Computed values

| crystal | symmetry | method | result |
|---|---|---|---|
| Na2Cu2Si4O11·2H2O | No. 2 | r2SCAN+U | number of electrons in occupied 3d states per Cu atom 9.2; centroid of the occupied Cu 3d PDOS (E_VBM = 0) -2.98 eV; number of electrons in occupied 1s states per H atom 0.3; centroid of the occupied H 1s PDOS (E_VBM = 0) -7.30 eV; number of electrons in occupied 3p states per Si atom 0.9; centroid of the occupied Si 3p PDOS (E_VBM = 0) -4.99 eV |
| Bi2AuSb2 | No. 12 | r2SCAN+rVV10 | number of electrons in occupied 5s states per Sb atom 1.8; centre of gravity of the occupied Sb 5s states with respect to the Fermi energy -9.15 eV; number of electrons in occupied 5p states per Sb atom 3.3; centre of gravity of the occupied Sb 5p states with respect to the Fermi energy -3.11 eV |
| Mo2Te3Se | No. 6 | r2SCAN+rVV10 | number of electrons in occupied 4p states per Se atom 4.2; centre of gravity of the occupied Se 4p states with respect to the Fermi energy -3.89 eV |
| NbIrGa | P-6m2 | DFT (r2SCAN) | number of electrons in occupied 4d states per Nb atom 4.2; centre of gravity of the occupied Nb 4d states with respect to the Fermi energy -2.61 eV; number of electrons in occupied 5d states per Ir atom 7.9; centre of gravity of the occupied Ir 5d states with respect to the Fermi energy -3.22 eV; number of electrons in occupied 4s states per Ga atom 1.1; centre of gravity of the occupied Ga 4s states with respect to the Fermi energy -7.26 eV |
| VS (vanadium monosulfide) | No. 187 | DFT (r2SCAN) | number of electrons in occupied 3d states per V atom 4.1; centre of gravity of the occupied V 3d states with respect to the Fermi energy -2.66 eV; number of electrons in occupied 3p states per S atom 4.5; centre of gravity of the occupied S 3p states with respect to the Fermi energy -6.06 eV |
| TiAu4In | Pmmm | DFT (r2SCAN) | number of electrons in occupied 3d states per Ti atom 2.9; centre of gravity of the occupied Ti 3d states with respect to the Fermi energy -1.98 eV; number of electrons in occupied 5d states per Au atom 9.6; centre of gravity of the occupied Au 5d states with respect to the Fermi energy -4.95 eV; number of electrons in occupied 5s states per In atom 1.2; centre of gravity of the occupied In 5s states with respect to the Fermi energy -6.24 eV |
| BaCu4Al2 | I4/mcm | DFT (r2SCAN) | number of electrons in occupied 5p states per Ba atom 5.9; centre of gravity of the occupied Ba 5p states with respect to the Fermi energy -13.49 eV; number of electrons in occupied 3d states per Cu atom 9.7; centre of gravity of the occupied Cu 3d states with respect to the Fermi energy -3.23 eV; number of electrons in occupied 3p states per Al atom 2.8; centre of gravity of the occupied Al 3p states with respect to the Fermi energy -2.69 eV |
| FrBaPSe4 | P21/m | r2SCAN+rVV10 | number of electrons in occupied 5p states per Ba atom 6.0; centroid of the occupied Ba 5p PDOS (E_VBM = 0) -12.33 eV; number of electrons in occupied 3p states per P atom 3.0; number of electrons in occupied 4p states per Se atom 4.8; centroid of the occupied Se 4p PDOS (E_VBM = 0) -1.84 eV |
| LaScMgIn | F-43m | DFT (r2SCAN) | number of electrons in occupied 5d states per La atom 2.8; centre of gravity of the occupied La 5d states with respect to the Fermi energy -1.68 eV; number of electrons in occupied 4f states per La atom 0.1; centre of gravity of the occupied La 4f states with respect to the Fermi energy -0.87 eV; number of electrons in occupied 3d states per Sc atom 1.7; centre of gravity of the occupied Sc 3d states with respect to the Fermi energy -1.02 eV |
| AlGaSc6 | No. 123 | DFT (r2SCAN) | number of electrons in occupied 3d states per Sc atom 1.9; centre of gravity of the occupied Sc 3d states with respect to the Fermi energy -1.11 eV; number of electrons in occupied 4s states per Ga atom 1.3; centre of gravity of the occupied Ga 4s states with respect to the Fermi energy -6.38 eV; number of electrons in occupied 4p states per Ga atom 2.9; centre of gravity of the occupied Ga 4p states with respect to the Fermi energy -1.90 eV |
| Zn11CuSr | No. 12 | DFT (r2SCAN) | number of electrons in occupied 3d states per Cu atom 9.8; centre of gravity of the occupied Cu 3d states with respect to the Fermi energy -3.39 eV; number of electrons in occupied 3d states per Zn atom 10; centre of gravity of the occupied Zn 3d states with respect to the Fermi energy -7.63 eV |
| K3Cr(AsO4)2 | P-3m1 | r2SCAN+U | number of electrons in occupied 3p states per K atom 6.0; centroid of the occupied K 3p PDOS (E_VBM = 0) -11.61 eV; number of electrons in occupied 3d states per Cr atom 4.0; centroid of the occupied Cr 3d PDOS (E_VBM = 0) -2.22 eV; number of electrons in occupied 4s states per As atom 0.5; centroid of the occupied As 4s PDOS (E_VBM = 0) -8.65 eV |